First-principles data

DFT (r2SCAN) gives a (0001) slab of NaTaO₂ in P6₃/mmc (remark: may be polar) a surface energy of 1.8 J/m².
DFT (r2SCAN) predicts that a (112) slab of MgGeP₂ in P4̄m2 has a surface energy of 0.7 J/m².
r2SCAN+rVV10 predicts that a (201̄) slab of BiV₃O₉ in C2/m has a surface energy of 0.5 J/m².
DFT (r2SCAN) gives a (0001) slab of ilmenite (FeTiO₃) a surface energy of 0.7 J/m².
r2SCAN+rVV10 gives a (112) slab of LiBiSe₂ in I4₁/amd a surface energy of 0.5 J/m².
DFT (r2SCAN) predicts that a (011) slab of NaCdSb in Pbca has a surface energy of 0.4 J/m².
DFT (r2SCAN) gives the (100) surface of TiTaSbO6 in C2 a surface energy of 0.6 J/m².
DFT (r2SCAN) predicts that a (116) slab of Mn₂Co₇Ge₃ in I4/mmm has a surface energy of 1.9 J/m².
r2SCAN+rVV10 predicts that the (10-1) surface of CsHgF4 in C2/c has a surface energy of 0.3 J/m².
DFT (r2SCAN) predicts that a (022̄1) slab of TiTaReOs in R3̄m has a surface energy of 3.6 J/m².
r2SCAN+rVV10 gives the (101) surface of Hg2GeSe4 in I-42m a surface energy of 0.3 J/m².
DFT (r2SCAN) predicts that a (111) slab of Li₂CdAl in F4̄3m has a surface energy of 0.7 J/m².
r2SCAN+rVV10 gives the (11-20) surface of V(OH)F in R3m a surface energy of 1.3 J/m².
DFT (r2SCAN) predicts that a (0001) slab of WRe₂N in P6̄m2 has a surface energy of 1.6 J/m².
DFT (r2SCAN) predicts that a (101̄2) slab of La₇Pt₃ in P6₃mc has a surface energy of 0.9 J/m².
r2SCAN+rVV10 gives the (100) surface of Cd2GaSbS2 in Cmc21 a surface energy of 0.5 J/m².